Computed values

At the r2SCAN+rVV10 and r2SCAN level, As2O3 (arsenic(III) oxide) (P21) (remark: signs depend on the cell's orientation) shows a piezoelectric strain coefficient (d34) of 0.5 pC/N and a piezoelectric strain coefficient (d36) of -1.8 pC/N.
According to HSE06 + spin-orbit coupling, GaSr2GeN (P21/m) has a undoped conductivity over relaxation time (300 K) of 0.00023 ×10¹⁸ per Ω m s, a undoped conductivity over relaxation time (600 K) of 0.081 ×10¹⁸ per Ω m s and a undoped conductivity over relaxation time (900 K) of 0.71 ×10¹⁸ per Ω m s.
According to r2SCAN+U, Lu2CoS2O14Te2 (P-1) (at a temperature of 600 K) has a lattice thermal conductivity (a) of 1.6 W/(m K), a lattice thermal conductivity (b) of 1.0 W/(m K) and a lattice thermal conductivity (c) of 1.1 W/(m K).
According to r2SCAN meta-GGA, CuBSeS (Cc) has a strongest infrared line of 505 cm-1, a strongest infrared line's intensity of 307 km/mol, a total infrared intensity of 1109 km/mol and a highest polar longitudinal frequency of 649 cm-1.
At the r2SCAN meta-GGA level, SnPtSe (P213) shows a mean longitudinal polar phonon of 21 meV.
According to HSE06 + spin-orbit coupling, Ag3YSe3 (R-3) has a undoped carriers of each sign (900 K) of 3e+15 per cm³.
According to HSE06 hybrid DFT, TmAgSn (P63mc) has a undoped Seebeck coefficient with scattering by density of states (300 K) of 4 μV/K, a undoped Seebeck coefficient with scattering by density of states (600 K) of 8 μV/K and a undoped Seebeck coefficient with scattering by density of states (900 K) of 10 μV/K.
At the r2SCAN meta-GGA level, Cu2La2CaO6 (I4/mmm) (remark: without LO-TO splitting) shows a top optical phonon of 651 cm⁻¹.
At the r2SCAN meta-GGA level, KAlH4 (Pnma) shows an electronic permittivity of 2.59, an ionic permittivity of 4.96, a refractive index of 1.61, a birefringence of 0.011, a reflectance below the gap of 0.054 and an electronic polarisability of 7.52 Å³ per formula unit.
At the r2SCAN meta-GGA level, rhombohedral praseodymium aluminate shows an electron Frohlich coupling of 2.26, an electron polaron binding of 165 meV, an electron polaron mass of 1.1 m_e and a mean longitudinal polar phonon of 71 meV.
At the HSE06 + spin-orbit coupling level, Cu2BeGeTe4 (I-4) shows a undoped Seebeck coefficient with scattering by density of states (300 K) of -315 μV/K, a undoped Seebeck coefficient with scattering by density of states (600 K) of -146 μV/K and a undoped Seebeck coefficient with scattering by density of states (900 K) of -63 μV/K.
At the r2SCAN+rVV10 level, CeLa3Rb4Se8 (R-3m) (at a temperature of 600 K) shows a cubic forces at classical thermal displacements percent of harmonic of 29 and a four phonon percent of heat carrying phonons scattering of 16.
At the r2SCAN meta-GGA level, Cr2MnAg2S6 (C2/m) shows a mean phonon frequency (Ag) of 78 cm-1, a mean phonon frequency (Mn) of 237 cm-1, a mean phonon frequency (Cr) of 239 cm-1 and a mean phonon frequency (S) of 271 cm-1.
According to HSE06 + spin-orbit coupling, free holes in Rb2H3PO8Se (Pc) (remark: The holes are so heavy that they may hop rather than move in bands, which the calculation assumes) has a Seebeck coefficient at 300 K (doping 1e+18 per cm³) of 736 μV/K, a Seebeck coefficient at 300 K (doping 1e+19 per cm³) of 538 μV/K, a Seebeck coefficient at 300 K (doping 1e+20 per cm³) of 339 μV/K and a Seebeck coefficient at 300 K (doping 1e+21 per cm³) of 141 μV/K.
At the HSE06 + spin-orbit coupling level, mobile electrons in NiAs-type magnesium telluride shows a Seebeck coefficient at 900 K (doping 1e+18 per cm³) of -533 μV/K, a Seebeck coefficient at 900 K (doping 1e+19 per cm³) of -336 μV/K and a Seebeck coefficient at 900 K (doping 1e+20 per cm³) of -154 μV/K.
According to r2SCAN and r2SCAN+rVV10, LiClO4·3H2O (P63mc) has a largest Pockels coefficient of 1.76 pm/V, a largest n3r of 5.63 pm/V and a largest n3r over the permittivity along the field of 0.94 pm/V.
According to r2SCAN + spin-orbit coupling, mobile electrons in chalcopyrite silver aluminium sulfide (I-42d) has a highest power factor over relaxation time (300 K) of 2.0 ×10¹⁰ W/(m K² s), a highest power factor over relaxation time (600 K) of 5.5 ×10¹⁰ W/(m K² s) and a highest power factor over relaxation time (900 K) of 9.9 ×10¹⁰ W/(m K² s).
According to HSE06 + spin-orbit coupling, free holes in ScF3 (scandium fluoride) (Pm-3m) has a Seebeck coefficient at 300 K (doping 1e+18 per cm³) of 819 μV/K, a Seebeck coefficient at 300 K (doping 1e+19 per cm³) of 621 μV/K, a Seebeck coefficient at 300 K (doping 1e+20 per cm³) of 423 μV/K and a Seebeck coefficient at 300 K (doping 1e+21 per cm³) of 228 μV/K.
At the r2SCAN meta-GGA level, FeSi-type RuSi (P213) shows a mean linear thermal expansion (1000 K) of 6.3 ppm/K and a mean linear thermal expansion (1300 K) of 6.4 ppm/K.
According to r2SCAN + spin-orbit coupling, Zr2TiNi3PdAs4 (Pm) (remark: The undoped crystal's own electrons and holes change the coefficient by 10 μV/K or more up to 10²⁰ per cm³ at 300 K, up to 10²¹ at 600 K and up to 10²¹ at 900 K, and the second set's often at heavier doping and lower temperature too. Those values, of which some even have their sign reversed, hang on the overlap, and on giving electrons and holes the same relaxation time. r2SCAN can close a real gap. HSE06 gives these bands no gap) has a undoped Seebeck coefficient (third, 300 K) of -1 μV/K, a undoped Seebeck coefficient (third, 600 K) of -37 μV/K and a undoped Seebeck coefficient (third, 900 K) of -68 μV/K.
At the r2SCAN meta-GGA level, V2O3(SeO4)2 (C2/c) shows a rms displacement along one axis at 0 K (V) of 0.042 Å, a rms displacement along one axis at 0 K (Se) of 0.036 Å and a rms displacement along one axis at 0 K (O) of 0.062 Å.
At the r2SCAN+rVV10 level, UCu2Ba2Se5 (C2/m) shows an energy above hull of 0.0 meV/atom, a cohesive energy of 4.78 eV/atom, a density of 6.66 g/cm³ and a formation energy with spin-orbit coupling of -1.557 eV/atom.
According to HSE06 + spin-orbit coupling, free holes in GaAuSe2 (P42/m) has a highest power factor over relaxation time (300 K) of 7.3 ×10¹⁰ W/(m K² s), a highest power factor over relaxation time (600 K) of 18 ×10¹⁰ W/(m K² s) and a highest power factor over relaxation time (900 K) of 25 ×10¹⁰ W/(m K² s).
At the r2SCAN meta-GGA level, Ni2B (I4/mcm) shows a resistivity at 300 K of 8.2 μΩ cm. In experiments on it, the resistivity is 14 μΩ cm (298 K).
At the r2SCAN + spin-orbit coupling level, free holes in SnTl2O3 (Pnma) shows a Seebeck coefficient at 600 K (doping 1e+18 per cm³) of 646 μV/K, a Seebeck coefficient at 600 K (doping 1e+19 per cm³) of 448 μV/K, a Seebeck coefficient at 600 K (doping 1e+20 per cm³) of 249 μV/K and a Seebeck coefficient at 600 K (doping 1e+21 per cm³) of 55 μV/K.
At the HSE06 + spin-orbit coupling level, SnPdS (Pca21) shows a undoped conductivity over relaxation time (c, 300 K) of 0.0048 ×10¹⁸ per Ω m s, a undoped conductivity over relaxation time (c, 600 K) of 0.40 ×10¹⁸ per Ω m s and a undoped conductivity over relaxation time (c, 900 K) of 2.3 ×10¹⁸ per Ω m s.
At the r2SCAN+rVV10 level, TiSb3S8 (R-3m) shows a rms displacement along one axis at 298 K (Ti) of 0.114 Å, a rms displacement along one axis at 298 K (Sb) of 0.105 Å and a rms displacement along one axis at 298 K (S) of 0.112 Å.
At the r2SCAN + spin-orbit coupling level, free holes in HfCa2S4 (Cmmm) shows a Seebeck coefficient at 900 K (doping 1e+18 per cm³) of 750 μV/K, a Seebeck coefficient at 900 K (doping 1e+19 per cm³) of 552 μV/K, a Seebeck coefficient at 900 K (doping 1e+20 per cm³) of 358 μV/K and a Seebeck coefficient at 900 K (doping 1e+21 per cm³) of 185 μV/K.
At the r2SCAN + spin-orbit coupling level, In2SrP2 (R-3m) (remark: The undoped crystal's own electrons and holes change the coefficient by 10 μV/K or more up to 10¹⁸ per cm³ at 900 K, and the second set's often at heavier doping and lower temperature too. Those values hang on the gap, and on giving electrons and holes the same relaxation time. r2SCAN usually makes a gap too narrow. HSE06 gives these bands a gap of 0.95 eV) shows a undoped Seebeck coefficient (a, 600 K) of -454 μV/K, a undoped Seebeck coefficient (a, 900 K) of -351 μV/K, a undoped Seebeck coefficient (c, 600 K) of 189 μV/K and a undoped Seebeck coefficient (c, 900 K) of 268 μV/K.
At the r2SCAN meta-GGA level, the S 2p XPS peak of Ni2SrS4 (P21/m) (reference: 2H-TaS2, in space group 194) shows a binding energy from the valence band top of 161.54 eV, a binding energy shift of 0.73 eV, an initial state part of the shift of 0.50 eV and a screening part of the shift of 0.23 eV.
According to r2SCAN meta-GGA, BiGeF7 (P21) (remark: signs depend on the cell's orientation) has a Pockels coefficient (r52) of -0.12 pm/V and a Pockels coefficient (r41) of -0.05 pm/V.
At the r2SCAN+U and HSE06 level, SrFeSe2O8 (P-1) shows a highest polar longitudinal frequency of 914 cm-1.